Calculated properties

- MnFeNi5Ga (Amm2, #38): rev-vdW-DF2 calculated Eg 0.0 eV
- LaIr2CoAl4 (R-3m, #166), Fe on the Ir site, 1-in-8 replacement: r2SCAN meta-GGA lattice constant a 4.156 angstrom, unit cell dimension c 26.95 angstrom, doped-site bond distance d_avg, averaged over the 7 nearest neighbours 2.457 angstrom, relative variation of the volume per atom -0.746 %
- CeAu4Zn2 (I4/mmm, #139), (100) face, 6.9 Å slab: mBEEF (remark: doubtful: it includes the strain energy of another functional's geometry) E_surf 1.0 J m-2
- MnFe7 (I4/mmm): DFT (PBEsol) net magnetization 1.9 μ_B/atom